Calculated properties

Calculations on ZnYGe2 (space group I4/mmm) with r²SCAN yield a spectral extent of optical hyperbolicity of 0.00 eV and a mean imaginary dielectric constant ε₂ due to interband transitions at wavelengths of 800 to 2500 nm of 40.
With r2SCAN+rVV10, we obtain for CeTl3Sb2Se6 (space group C2/m) an effective mass m_n* for electrons 7° away from [10−1] of 0.13 m_e, a m_e* along b of 0.34 m_e and an effective mass m_n* for electrons 11° away from [101] of 0.36 m_e.
Calculations on Y2ScHfP4 (space group P2/m) with r²SCAN yield a g(E_F) of 0.19 per eV per atom.
With r²SCAN, we obtain for MgAu6In (space group I4/mmm) a distance between the nearest magnesium and gold atoms of 2.81 Å, a nearest-neighbour spacing d(Au–Au) of 2.85 Å and a distance between the nearest gold and indium atoms of 2.89 Å.
With r2SCAN+rVV10, we obtain for Ag4Cs3Cl9 (space group R-3m) an atomic volume of 26.9 Å³/atom.
Calculations on Cu2CaGe2 (space group I4/mmm) with r²SCAN yield a lightness (L*) of 67, an a* value of 3, a b* (CIELAB color) of -5 and a chroma (C*_ab) of 6.
With r²SCAN, we obtain for GaPd4Ca2Sb3 (space group P-4m2) a calcium 3d density of states at the Fermi energy per eV per calcium atom of 0.36, a palladium 4d density of states at the Fermi energy per eV per palladium atom of 0.33, a gallium 4s density of states at the Fermi energy per eV per gallium atom of 0.13, a gallium 4p density of states at the Fermi energy per eV per gallium atom of 0.45, an antimony 5s density of states at the Fermi energy per eV per antimony atom of 0.057 and an antimony 5p density of states at the Fermi energy per eV per antimony atom of 0.55.
Calculations on Sc8As4S3 (space group C2/m) with r²SCAN yield a σ_abs/V for a small spherical nanoparticle in water at λ = 400–700 nm of 16 μm²/μm³ and a σ_abs/V for a small spherical nanoparticle in water at λ = 700–1350 nm of 14 μm²/μm³.